{"compound": "Zn₄Si", "space_group": "I4/m", "method": "r2SCAN, from the Fermi surface", "average plasma frequency [eV]": 10.07}
{"compound": "Po₂Te", "space_group": "C2/m", "method": "r2SCAN, from the Fermi surface", "average plasma frequency [eV]": 0.79}